According to transition-state theory on HSE06-D3(BJ)//r2SCAN+rVV10, the reaction O-[C3H9Si]* + GaMe3 → O-GaMe2* + [C3H9Si]Me (GaMe3 = trimethylgallium) at a full inhibitor layer of (dimethylamino)trimethylsilane (bound by SiMe3(NMe2) + H* → SiC3H9* + C2H7N; 2.7 per nm²), less one molecule per cell, on a-Al2O3 with an OH site density of 7.2 sites/nm² (1.11 nm² cell, gas at 10 Pa) (remark: not checked against measurements; an unconfirmed saddle; one patch of a glass that a learned potential made; the slab has a lower form; with estimated vibrations) has a log10 k_fwd (k_fwd in s⁻¹, adsorbed reactant) at 250 °C of -9.4. According to transition-state theory on rev-vdW-DF2//r2SCAN+rVV10, the reaction O-[C3H9Si]* + Hf(NMe2)4 → O-Hf(NMe2)3* + [C3H9Si]NMe2 (Hf(NMe2)4 = tetrakis(dimethylamido)hafnium) at a full inhibitor layer of (dimethylamino)trimethylsilane (bound by SiMe3(NMe2) + H* → SiC3H9* + C2H7N; 2.0 per nm²) on β-Si3N4(0001) surface with OH and NH densities of 6.0 and 6.0 nm⁻², respectively (1.50 nm² cell, gas at 10 Pa) (remark: not checked against measurements; from a constrained structure, not a true saddle; the slab has a lower form; with estimated vibrations) has a log10 k_fwd (k_fwd in s⁻¹, adsorbed reactant) at 250 °C of -11.8. At the transition-state theory on rev-vdW-DF2//r2SCAN+rVV10 level, the reaction SiMe3(NMe2) → SiMe3* + NMe2* (SiMe3(NMe2) = (dimethylamino)trimethylsilane) on a-Ta2O5 with an OH site density of 4.7 sites/nm² (1.27 nm² cell, gas at 10 Pa) (remark: this method missed its lab check on sticking probabilities; one patch of a glass that a learned potential made; the slab has a lower form; with estimated vibrations) shows a log10 k_fwd (k_fwd in s⁻¹, adsorbed reactant) at 250 °C of 6.9. At the transition-state theory on optB88-vdW//r2SCAN+rVV10 level, the reaction Ru(tmm)(CO)3 → Ru(tmm)(CO)2* + CO* (Ru(tmm)(CO)3 = tricarbonyl(trimethylenemethane)ruthenium) at a full inhibitor layer of butanethiol (bound by BuSH → C4H9S* + H*; 5.1 per nm²) on clean C54-TiSi2(001) (1.57 nm² cell, gas at 10 Pa) (remark: not checked against measurements; a surface atom is drawn up, over an unknown barrier; from a constrained structure, not a true saddle; other bonds change too; the slab has a lower form; with estimated vibrations) shows a log10 k_fwd (k_fwd in s⁻¹, adsorbed reactant) at 250 °C of -24.2.